{"compound": "amorphous InGaZnO4 of low density (4.75 g/cm³)", "system": "In atom (bonded to 5 O at 2.07 to 2.22 Å), defect-free, quenched sample 4", "method": "LAK on r2SCAN geometries", "remark": "such values missed their lab check, which had only other elements; a learned potential made the glass", "¹¹⁵In C_Q [MHz]": 208}